Calculations on S-site P in CdBeS2 in I-42d, no. 122 with r2SCAN+rVV10, against HSE06's band edges yield an acceptor level above the VBM of 1.32 eV, an ionization energy of the deepest defect level, measured from the nearer band edge of 1.32 eV, an acceptor-related emission peak energy of 1.87 eV and a defect capture barrier Eb (classical) of 2.35 eV. With r2SCAN, against HSE06's band edges, we obtain for Li on Mg's site in Mg2NBr in Pna21 an acceptor level above the VBM of 1.71 eV and an ionization energy of the deepest defect level, measured from the nearer band edge of 1.46 eV. With r2SCAN, against HSE06's band edges, we obtain for Mg-site Li in Mg2Hg2OF6 in Fd-3m, no. 227 an acceptor level above the VBM of 1.09 eV and an ionization energy of the deepest defect level, measured from the nearer band edge of 1.09 eV. Calculations on S-site P in ordered Cd0.25Zn0.75S in Pmn2_1, no. 31 with r2SCAN+rVV10, against HSE06's band edges yield an acceptor level above the VBM of 0.99 eV, an ionization energy of the deepest defect level, measured from the nearer band edge of 0.99 eV, an acceptor-related emission peak energy of 1.71 eV and a defect capture barrier Eb (classical) of 2.07 eV. Calculations on Ba-site K in Ba4ZrSe6 in R-3c, no. 167 with r2SCAN, against HSE06's band edges yield an acceptor level above the VBM of 0.37 eV, an ionization energy of the deepest defect level, measured from the nearer band edge of 0.37 eV, an acceptor-related emission peak energy of 1.43 eV and a defect capture barrier Eb (classical) of 0.99 eV. With r2SCAN, against HSE06's band edges, we obtain for Ar at an interstitial site in fergusonite YNbO4 in C2/c, no. 15 an acceptor level above the VBM of 4.43 eV. With r2SCAN, against HSE06's band edges, we obtain for Ti-site Al in CsTlTi2O5 in Cm, no. 8 an acceptor level above the VBM of 1.31 eV and an ionization energy of the deepest defect level, measured from the nearer band edge of 1.31 eV. Calculations on As-site Ge in AsI3 in R-3, no. 148 with r2SCAN+rVV10, against HSE06's band edges yield an acceptor level above the VBM of 0.92 eV, an ionization energy of the deepest defect level, measured from the nearer band edge of 0.92 eV, an acceptor-related emission peak energy of 1.53 eV and a defect capture barrier Eb (classical) of 1.55 eV. Calculations on Tl on Pb's site in Pb3CdI8 in P63mc with r2SCAN+rVV10, against HSE06's band edges yield an acceptor level above the VBM of 1.04 eV, an ionization energy of the deepest defect level, measured from the nearer band edge of 1.04 eV, an acceptor-related emission peak energy of 1.53 eV and a defect capture barrier Eb (classical) of 1.11 eV. Calculations on Mg-site Li in Mg6PtHf5I36 in P321, no. 150 with r2SCAN+rVV10, against HSE06's band edges yield an acceptor level above the VBM of 0.74 eV and an ionization energy of the deepest defect level, measured from the nearer band edge of 0.74 eV. With r2SCAN, against HSE06's band edges, we obtain for Ni on Si's site in CuAlSi2N4 in Pc an acceptor level above the VBM of 1.26 eV and a deepest-level depth for Ni of 1.43 eV. With a hydrogen-like model (on r2SCAN's band mass), we obtain for Al-site Be in CuAl2VN4 in Pmn2_1, no. 31 (remark: a hydrogen-like estimate) an acceptor level above the VBM of 0.12 eV and an ionization energy of the deepest defect level, measured from the nearer band edge of 0.12 eV. With r2SCAN, against HSE06's band edges, we obtain for S-site P in Be3SeS2 in Cmc2_1, no. 36 an acceptor level above the VBM of 1.22 eV, an ionization energy of the deepest defect level, measured from the nearer band edge of 1.22 eV, an acceptor-related emission peak energy of 2.74 eV and a defect capture barrier Eb (classical) of 3.97 eV. Calculations on S-site P in Zn3BeS4 in Pmn2_1, no. 31 with r2SCAN+rVV10, against HSE06's band edges yield an acceptor level above the VBM of 1.17 eV, an ionization energy of the deepest defect level, measured from the nearer band edge of 1.17 eV, an acceptor-related emission peak energy of 2.53 eV and a defect capture barrier Eb (classical) of 4.14 eV. Calculations on La-site Ca in Li3La4ZnSbO4Te3 in Cm, no. 8 with a hydrogen-like model (on r2SCAN's band mass) (remark: a hydrogen-like estimate) yield an acceptor level above the VBM of 0.02 eV and an ionization energy of the deepest defect level, measured from the nearer band edge of 0.02 eV. Calculations on Ta-site Zr in Ta2O5 in C2/m, no. 12 with r2SCAN, against HSE06's band edges yield an acceptor level above the VBM of 0.77 eV and an ionization energy of the deepest defect level, measured from the nearer band edge of 0.77 eV.